{"compound": "cubic yttrium sesquioxide", "system": "vacancy-nitrogen pair (V_Y–N_O), charge 0, C1 symmetry, local vibrational mode: the only one, mainly a stretch of O-N", "method": "r²SCAN", "fraction of the mode's kinetic energy localized on the defect's N atom": 0.55, "modal KE fraction (O neighbour, 1.26 Å from defect N)": 0.45, "angle between ⟨110⟩ and the displacement of the defect N atom [degrees]": 4}
{"compound": "2H-MoS2", "space_group": "P63/mmc", "system": "vacancy of Mo next to interstitial H, 2H polytype, at the measured lattice, charge -3, Cs symmetry, local vibrational mode: the 2nd highest of 3, a bend or wag of H across its bond to S", "method": "r²SCAN", "remark": "the structure may be metastable in r2SCAN", "fraction of the mode's kinetic energy localized on the defect's H atom": 0.96, "modal KE fraction (S neighbour, 1.35 Å from defect H)": 0.03, "angle of the mode eigenvector to the crystallographic c axis at the defect's hydrogen atom [degrees]": 47}
{"compound": "2H-WSe2", "space_group": "P63/mmc", "system": "P on Se's site next to a vacancy of W, 2H polytype, at the measured lattice, charge -2, C1 but nearly Cs symmetry, local vibrational mode: the highest of 2", "method": "r²SCAN", "remark": "the ground state's spin is unsure; may depend on the cell's size and k-points", "fraction of the mode's kinetic energy localized on the defect's P atom": 0.82, "kinetic energy fraction of the mode localized on a Se neighbor at 2.31 Å from the defect P": 0.10, "kinetic energy fraction of the mode localized on a W neighbor at 2.43 Å from the defect P": 0.04, "kinetic energy fraction of the mode localized on a W neighbor at 2.44 Å from the defect P": 0.04, "angle of the mode eigenvector to the crystallographic c axis at the defect's phosphorus atom [degrees]": 32}
{"compound": "wurtzite GaN", "space_group": "P63mc", "system": "Be on Ga's site next to Si on Ga's site, charge 0, Cs symmetry, local vibrational mode: the 2nd highest of 9, mainly a stretch of N-Si", "method": "r²SCAN", "remark": "may lie within the host's longitudinal optical band", "modal KE fraction (N neighbour, 1.78 Å from defect Si)": 0.56, "fraction of the mode's kinetic energy localized on the defect's Si atom": 0.13, "modal KE fraction (N neighbour, 1.76 Å from defect Si)": 0.04, "modal KE fraction (N neighbour, 1.80 Å from defect Si)": 0.04, "modal KE fraction (N neighbour, 1.77 Å from defect Be)": 0.02, "modal KE fraction (N neighbour, 1.79 Å from defect Si)": 0.02}